Computed values

formula, case, theory, remark, net growth per cycle (GPC) of Rh at 100 °C [atoms/nm²], net growth per cycle (GPC) of Rh at 200 °C [atoms/nm²]
"thermal ALD of Rh on Rh(211) from Rh(CH2CHCH2)3, then H2O", "doses: 10 Pa for 2 s then 100 Pa for 10 s, with 5 s purges", a mean-field microkinetic model on optB88-vdW//rev-vdW-DF2 (worse than guessing on published processes), "this model missed its lab check; every site acts as a step edge in the model; the precursor already loosens a ligand as it lands; the model has no sink for the precursor's carbon, so any that stays limits growth; no growth of Rh, with solid C favoured; that may be false, as this functional puts deposition too far uphill", 0.00, 0.013